First-principles data

r2SCAN+rVV10 gives C9H15GdO12 in #9 an occupation n_2p per C atom of 2.5, an occupied C 2p band centre relative to the VBM of -4.71 eV, an occupation n_2p per O atom of 4.9 and an occupied O 2p band centre relative to the VBM of -3.48 eV.

r2SCAN+rVV10 gives Rb2YPuS4 in P2/m a cell volume per atom of 27.7 Å^3/atom.